{"compound": "monoclinic (P21/c) HfO2 with Al on 12.5% of the cation sites, Ti on 6.25% of the cation sites and compensating vacancies on 3.12% of the O sites", "system": "stress-free, one quasi-random Hf26Al4Ti2O62 cell", "method": "r2SCAN+rVV10", "remark": "not checked against measurements", "shortest edge of the pseudocubic cell [Å]": 5.055, "middle edge of the pseudocubic cell [Å]": 5.083, "longest edge of the pseudocubic cell [Å]": 5.251}
{"compound": "antipolar orthorhombic (Pbca) HfO2 doped with 12.5 cat.% Nd, charge-compensated by oxygen vacancies on 3.12% of the O sites", "system": "relaxed lattice parameters and positions (zero stress), one Hf28Nd4O62 SQS, no configurational averaging", "method": "r2SCAN meta-GGA", "remark": "not checked against measurements", "shortest edge of the pseudocubic cell [Å]": 5.088, "middle edge of the pseudocubic cell [Å]": 5.151, "longest edge of the pseudocubic cell [Å]": 5.254}
{"compound": "Al-doped m-ZrO2 (P21/c), 6.25 cat% Al, with 1.56% compensating O vacancies", "system": "in-plane lattice fixed to the polar phase's (001) plane at -3% biaxial strain, most stable orientation of this phase, one Zr30Al2O63 special quasirandom structure", "method": "DFT (PBEsol)", "remark": "not checked against measurements", "shortest edge of the pseudocubic cell [Å]": 4.882, "middle edge of the pseudocubic cell [Å]": 5.083, "longest edge of the pseudocubic cell [Å]": 5.411}
{"compound": "tetragonal (P42/nmc) Hf0.5Zr0.5O2 with Ga on 9.38% of the cation sites and V on 9.38% of the cation sites", "system": "stress-free, one quasi-random Hf13Zr13Ga3V3O64 cell", "method": "HSE06 hybrid DFT", "remark": "not checked against measurements; the tetragonal cell is distorted, and is tetragonal only on average", "shortest edge of the pseudocubic cell [Å]": 5.027, "middle edge of the pseudocubic cell [Å]": 5.059, "longest edge of the pseudocubic cell [Å]": 5.295}
{"compound": "La-doped m-HfO2 (P21/c), 6.25 cat% La, with 1.56% compensating O vacancies", "system": "in-plane lattice fixed to the polar phase's (001) plane at -2% biaxial strain, most stable orientation of this phase, one Hf30La2O63 special quasirandom structure", "method": "DFT-LDA", "remark": "not checked against measurements", "shortest edge of the pseudocubic cell [Å]": 4.903, "middle edge of the pseudocubic cell [Å]": 5.107, "longest edge of the pseudocubic cell [Å]": 5.300}
{"compound": "monoclinic (P21/c) ZrO2 with Mg on 3.12% of the cation sites and compensating vacancies on 1.56% of the O sites", "system": "clamped to the polar phase's (111) plane at 0% biaxial strain, in its own lowest orientation, one quasi-random Zr31MgO63 cell", "method": "r2SCAN+rVV10", "remark": "not checked against measurements; the monoclinic phase is strongly distorted", "shortest edge of the pseudocubic cell [Å]": 5.096, "middle edge of the pseudocubic cell [Å]": 5.183, "longest edge of the pseudocubic cell [Å]": 5.378}
{"compound": "monoclinic (P21/c) HfO2 with Ca on 6.25% of the cation sites and compensating vacancies on 3.12% of the O sites", "system": "clamped to the polar phase's (111) plane at +2% biaxial strain, in its own lowest orientation, one quasi-random Hf30Ca2O62 cell", "method": "DFT (PBEsol)", "remark": "not checked against measurements", "shortest edge of the pseudocubic cell [Å]": 4.965, "middle edge of the pseudocubic cell [Å]": 5.125, "longest edge of the pseudocubic cell [Å]": 5.298}
{"compound": "monoclinic (P21/c) Hf0.5Zr0.5O2 with Ti on 6.25% of the cation sites", "system": "clamped to the polar phase's (111) plane at +1% biaxial strain, in its own lowest orientation, one quasi-random Hf15Zr15Ti2O64 cell", "method": "DFT-LDA", "remark": "not checked against measurements", "shortest edge of the pseudocubic cell [Å]": 4.865, "middle edge of the pseudocubic cell [Å]": 5.015, "longest edge of the pseudocubic cell [Å]": 5.239}